crystal; symmetry; system; method; remark; result; experiment
monoclinic NaNb8C6As4; Pm, #6; -; r²SCAN; -; net spin moment 0.00 Bohr magnetons per atom; -
orthorhombic RuGa2; Fddd, #70; -; r²SCAN; -; "rigidity modulus 100 GPa; elastic modulus (E) 254 GPa"; -
(301) orthorhombic Pt6Cu3H surface; Pmmn, #59; -; r²SCAN; -; surface formation energy 1.34 J/m2; -
tetragonal Ru8Os8Si16H; I4mm, #107; non-spin-polarized; r²SCAN; -; ΔHf -0.42 eV/atom; -
Fe7Al2Si4; P6/mmm; -; r²SCAN; -; "largest site-resolved magnetic moment 2.86 μ_B; magnetization 1.08 T; Fermi-level spin polarization magnitude 7 %; energy of the lowest non-ferromagnetic order relative to the ferromagnetic state 26 meV per magnetic atom"; -
monoclinic In8As6Te3; Cm, #8; -; HSE06; -; computed band gap Eg 0.62 eV; -
monoclinic K3NaZn12O14; Pm, #6; -; r2SCAN+rVV10; -; ΔHf -1.62 eV/atom; -
orthorhombic ScGaO3; Pnma, #62; -; r²SCAN; -; "rigidity modulus 94 GPa; elastic modulus (E) 245 GPa"; -
triclinic TlLa16Ir15O48; P-1, #2; -; r2SCANh; -; net spin moment 0.00 Bohr magnetons per atom; -
half-Heusler LiMgAs; -; -; r2SCAN+rVV10; -; net spin moment 0.00 Bohr magnetons per atom; -
tetragonal Ir2Cu2Au2Be2Al; I4/mmm, #139; -; r²SCAN; -; ΔHf -0.43 eV/atom; -
tetragonal Y9AcN10; P4/nmm, #129; -; r²SCAN; -; mean atomic volume 15.4 A^3/atom; -
hexagonal ZnBe2S3; P6_1, #169; -; HSE06; -; computed minimum direct band gap 4.88 eV; -
2H-BaNiO3; P63/mmc; -; r²SCAN; -; "theoretical density 6.14 g cm⁻³; cohesive energy Ec 5.00 eV/atom"; -
orthorhombic Mg3CdV4F16; Immm, #71; -; r2SCAN+U; -; mean atomic volume 12.2 A^3/atom; -
(110) cubic Zr3SnO8 surface; P-43m, #215; -; r²SCAN; -; surface formation energy 1.94 J/m2; -
KAlP2; P212121; -; HSE06; -; net spin moment 0.00 Bohr magnetons per atom; -
(001) orthorhombic Li2HgSn2F12 surface; Cmm2, #35; -; r2SCAN+rVV10; may be polar; surface formation energy 0.39 J/m2; -
(110) cubic zinc orthovanadate surface; P4_332, #212; -; r²SCAN; -; VBM depth below vacuum 7.29 eV; -
cubic ZrVCu4; F-43m, #216; -; r²SCAN; -; "rigidity modulus 69 GPa; elastic modulus (E) 179 GPa"; -
Mn2Co2Ni2SnGe; P-4m2; -; r²SCAN; -; "largest site-resolved magnetic moment 3.60 μ_B; magnetization 1.09 T"; -
(112) tetragonal ordered Sn0.1Si0.9 surface; I-4, #82; -; r²SCAN; -; surface formation energy 1.46 J/m2; -
rhombohedral Li4MgO3; R-3m, #166; -; HSE06; -; computed minimum direct band gap 6.86 eV; -
iridarsenite (iridium diarsenide); -; -; HSE06; -; "computed minimum direct band gap 1.59 eV; computed Eg^SOC 1.30 eV"; optical gap = 1.0 eV (298 K, approximate)
Cu3ZnGa2Si5AsP12; P1; neutral Cu vacancy; r²SCAN; -; net moment change per monovacancy (ΔM_vac) 0.00 μ_B; -
Zn2In2GaAs3Te2; C2; -; r2SCAN+rVV10; -; "rigidity modulus 29 GPa; elastic modulus (E) 75 GPa"; -
cubic In32BiP31; P-43m, #215; -; r2SCAN+rVV10; -; net spin moment 0.00 Bohr magnetons per atom; -
monoclinic Ga2Te2S; Cc, #9; -; r2SCAN+rVV10; -; "theoretical density 4.99 g cm⁻³; formation energy with respect to competing phases 28 meV per atom; cohesive energy Ec 3.34 eV/atom"; -
monoclinic Nb2PtTe6; C2/m, #12; -; r2SCAN+D4; -; bulk modulus K 30 GPa; -
tetragonal dinickel germanide; P4/nmm, #129; -; revTPSS; -; net spin moment 0.00 Bohr magnetons per atom; -
orthorhombic K2MgS2; Ibam, #72; -; r²SCAN; -; ΔHf -1.52 eV/atom; -
Al4Mo5ReN12; Amm2; -; PBEsol; -; ΔHf -0.88 eV/atom; -